DFT results

Calculations on InNbO4 [P2/c] with r2SCAN meta-GGA yield a band gap pressure coefficient of 25.1 meV/GPa, a computed hydrostatic deformation potential of the gap (dE_g/dlnV) of -4.56 eV and a bulk modulus of elasticity of 181 GPa. Measurements on InNbO4 (P2/c) find a bulk modulus of 179 GPa (wolframite).

With r2SCAN meta-GGA, we obtain for double perovskite Sr2DyNbO6 (remark: 4f levels left out) a band gap pressure coefficient of 15.0 meV/GPa, a computed hydrostatic deformation potential of the gap (dE_g/dlnV) of -2.25 eV, a computed a_V (lowest direct gap) of -2.84 eV and a bulk modulus of elasticity of 150 GPa.

Calculations on CH8N4O4S [P-1] with r2SCAN+rVV10 yield a band gap pressure coefficient of 24.9 meV/GPa, a computed hydrostatic deformation potential of the gap (dE_g/dlnV) of -0.41 eV and a bulk modulus of elasticity of 16.4 GPa.

With r2SCAN+U, we obtain for BaFe2F7 [P-1] a band gap pressure coefficient of -34.4 meV/GPa, a computed hydrostatic deformation potential of the gap (dE_g/dlnV) of 2.07 eV, a computed a_V (lowest direct gap) of 2.41 eV, a d ln M/d ln V of 0.02 and a bulk modulus of elasticity of 60.2 GPa.

With r2SCAN meta-GGA, we obtain for Sr5V3O13 [P6_3/m] a band gap pressure coefficient of -21.2 meV/GPa, a computed hydrostatic deformation potential of the gap (dE_g/dlnV) of 1.55 eV, a computed a_V (lowest direct gap) of 1.54 eV, a d ln M/d ln V of 0.04 and a bulk modulus of elasticity of 73.3 GPa.

With r2SCAN meta-GGA, we obtain for sillimanite-type LiZn(SO4)F a band gap pressure coefficient of 70.5 meV/GPa, a computed hydrostatic deformation potential of the gap (dE_g/dlnV) of -5.71 eV, a computed a_V (lowest direct gap) of -7.04 eV and a bulk modulus of elasticity of 81.0 GPa.

Calculations on (C4H4N2)(C2I2F4) [P-1] with r2SCAN+rVV10 yield a band gap pressure coefficient of -65.4 meV/GPa, a computed hydrostatic deformation potential of the gap (dE_g/dlnV) of 0.68 eV, a computed a_V (lowest direct gap) of 0.12 eV and a bulk modulus of elasticity of 10.4 GPa.

With r2SCAN+U, we obtain for Rb2KNiF6 [I4/mmm] a band gap pressure coefficient of 2.0 meV/GPa, a computed hydrostatic deformation potential of the gap (dE_g/dlnV) of -0.09 eV, a computed a_V (lowest direct gap) of -0.23 eV, a d ln M/d ln V of 0.14 and a bulk modulus of elasticity of 43.7 GPa.

Calculations on MnSb2S4 [Pnma] with r2SCAN meta-GGA yield a band gap pressure coefficient of -30.4 meV/GPa, a computed hydrostatic deformation potential of the gap (dE_g/dlnV) of 0.81 eV, a computed a_V (lowest direct gap) of 0.60 eV, a d ln M/d ln V of 0.07 and a bulk modulus of elasticity of 26.7 GPa.

With r2SCAN+U, we obtain for BaNd2CoO5 [Immm] (remark: 4f levels left out; 4f moments left out) a band gap pressure coefficient of -35.0 meV/GPa, a computed hydrostatic deformation potential of the gap (dE_g/dlnV) of 4.53 eV, a computed a_V (lowest direct gap) of 4.53 eV, a d ln M/d ln V of 0.05 and a bulk modulus of elasticity of 130 GPa.

Calculations on LiSrWF8 [I-4] with r2SCAN+U yield a band gap pressure coefficient of 3.9 meV/GPa, a computed hydrostatic deformation potential of the gap (dE_g/dlnV) of -0.20 eV, a computed a_V (lowest direct gap) of -0.20 eV, a d ln M/d ln V of 0.03 and a bulk modulus of elasticity of 52.1 GPa.

With r2SCAN+rVV10, we obtain for Cs2HgPdCl6 [I4/mmm] a band gap pressure coefficient of -225 meV/GPa, a computed hydrostatic deformation potential of the gap (dE_g/dlnV) of 5.04 eV, a computed a_V (lowest direct gap) of 4.00 eV and a bulk modulus of elasticity of 22.4 GPa.

Calculations on AgCoF3 [R-3c] with r2SCAN+U yield a band gap pressure coefficient of -4.7 meV/GPa, a computed hydrostatic deformation potential of the gap (dE_g/dlnV) of 0.43 eV, a computed a_V (lowest direct gap) of 0.47 eV, a d ln M/d ln V of 0.05 and a bulk modulus of elasticity of 92.8 GPa.

With r2SCAN+U, we obtain for SrNiCoF6 [P-31c] a band gap pressure coefficient of -10.3 meV/GPa, a computed hydrostatic deformation potential of the gap (dE_g/dlnV) of 0.78 eV, a computed a_V (lowest direct gap) of 0.80 eV, a d ln M/d ln V of -0.01 and a bulk modulus of elasticity of 75.9 GPa.

With r2SCAN meta-GGA, we obtain for CoAuS2 [R-3m] a band gap pressure coefficient of -10.7 meV/GPa, a computed hydrostatic deformation potential of the gap (dE_g/dlnV) of 1.17 eV, a computed a_V (lowest direct gap) of -0.37 eV and a bulk modulus of elasticity of 109 GPa.

Calculations on alphaII-VO(PO4) with r2SCAN+rVV10 yield a band gap pressure coefficient of 85.1 meV/GPa, a computed hydrostatic deformation potential of the gap (dE_g/dlnV) of -3.14 eV, a computed a_V (lowest direct gap) of -2.16 eV and a bulk modulus of elasticity of 36.9 GPa.

Calculations on Na2CN2 [C2/m] with r2SCAN meta-GGA yield a band gap pressure coefficient of 153 meV/GPa, a computed hydrostatic deformation potential of the gap (dE_g/dlnV) of -6.89 eV, a computed a_V (lowest direct gap) of -7.00 eV and a bulk modulus of elasticity of 45.1 GPa.

With r2SCAN meta-GGA, we obtain for ZnPtTeO6 [P4_2nm] a band gap pressure coefficient of 29.7 meV/GPa, a computed hydrostatic deformation potential of the gap (dE_g/dlnV) of -6.14 eV, a computed a_V (lowest direct gap) of -6.14 eV and a bulk modulus of elasticity of 207 GPa.

Calculations on Yb2(CN2)3 [R-3c] with r2SCAN meta-GGA yield a band gap pressure coefficient of 6.8 meV/GPa, a computed hydrostatic deformation potential of the gap (dE_g/dlnV) of -0.42 eV, a computed a_V (lowest direct gap) of -0.30 eV, a d ln M/d ln V of 0.09 and a bulk modulus of elasticity of 61.6 GPa.

Calculations on CaAgFeF6 [P42nm] with r2SCAN+U yield a band gap pressure coefficient of -51.7 meV/GPa, a computed hydrostatic deformation potential of the gap (dE_g/dlnV) of 3.82 eV, a computed a_V (lowest direct gap) of 3.82 eV, a d ln M/d ln V of 0.03 and a bulk modulus of elasticity of 73.9 GPa.

Calculations on LiMnPO4 [Cmcm] with r2SCAN+U yield a band gap pressure coefficient of 16.1 meV/GPa, a computed hydrostatic deformation potential of the gap (dE_g/dlnV) of -1.82 eV, a computed a_V (lowest direct gap) of -0.64 eV, a d ln M/d ln V of 0.07 and a bulk modulus of elasticity of 114 GPa.

Calculations on Rb2CaH4 [I4/mmm] with r2SCAN meta-GGA yield a band gap pressure coefficient of 3.5 meV/GPa, a computed hydrostatic deformation potential of the gap (dE_g/dlnV) of -0.07 eV, a computed a_V (lowest direct gap) of 0.08 eV and a bulk modulus of elasticity of 18.9 GPa.

Calculations on SrIrSbO6 [P-31c] with r2SCAN meta-GGA yield a band gap pressure coefficient of -1.8 meV/GPa, a computed hydrostatic deformation potential of the gap (dE_g/dlnV) of 0.16 eV, a computed a_V (lowest direct gap) of 0.07 eV, a d ln M/d ln V of 0.09 and a bulk modulus of elasticity of 90.6 GPa.

With r2SCAN+rVV10, we obtain for C20H24Mo2N2O8 [P-1] a band gap pressure coefficient of 11.0 meV/GPa, a computed hydrostatic deformation potential of the gap (dE_g/dlnV) of -0.13 eV, a computed a_V (lowest direct gap) of -0.16 eV and a bulk modulus of elasticity of 12.2 GPa.